Simulation summary

Task: estimate the GGA-PBEsol result for CdI2-type FeCl2 (starting from the C2/m structure).
Answer: electronic DOS in a window of about ±0.2 eV centered on the Fermi energy 0.761 states/eV per atom, mean Fermi velocity ⟨v_F⟩ 1.564 10⁵ m/s, spin polarization near the Fermi level -100 % and largest local spin magnetic moment μ_spin 3.423 Bohr magnetons
In the lab, FeCl2 (R-3m) shows an ordered moment of 4.2 μB (for Fe, 4.2 K).